{"formula": "Nb3MoRu2", "sg": "Cmmm, orthorhombic", "xc": "DFT-PBEsol", "bulk modulus K [GPa]": 250}
{"formula": "Pd6Sn2Si", "sg": "P-62m", "xc": "DFT-PBEsol", "bulk modulus K [GPa]": 168}
{"formula": "CaThI6", "sg": "C2/m, monoclinic", "xc": "rVV10", "bulk modulus K [GPa]": 17}
{"formula": "BaTeSe2", "sg": "C2/c, monoclinic", "xc": "PET-OMat-S (machine-learned potential)", "bulk modulus K [GPa]": 18}
{"formula": "Au2Ag6Sb", "sg": "Immm", "xc": "DFT-PBEsol", "bulk modulus K [GPa]": 117}
{"formula": "TaIrCo", "sg": "P63/mmc", "xc": "DFT-PBEsol", "bulk modulus K [GPa]": 303}
{"formula": "SrCa2LaNi8", "sg": "R3m, rhombohedral", "xc": "SevenNet-0 (machine-learned potential)", "bulk modulus K [GPa]": 92}
{"formula": "Ta2Ti3Nb4", "sg": "Fmmm, orthorhombic", "xc": "PET-MAD-S 1.6 (machine-learned potential)", "bulk modulus K [GPa]": 120}
{"formula": "Nb2VSi2", "sg": "P4/mbm, tetragonal", "xc": "DFT-PBEsol", "bulk modulus K [GPa]": 205}
{"formula": "YRu2Zn2C", "sg": "P4/mmm, tetragonal", "xc": "MACE-MPA-0 (machine-learned potential)", "bulk modulus K [GPa]": 163}
{"formula": "ordered Ti2PtSi0.5Ge1.5", "sg": "Amm2, orthorhombic", "xc": "DFT-PBEsol", "bulk modulus K [GPa]": 168}
{"formula": "Hf5VRu4", "sg": "P4/mmm, tetragonal", "xc": "PET-OMat-S (machine-learned potential)", "remark": "not the ground state", "bulk modulus K [GPa]": 171}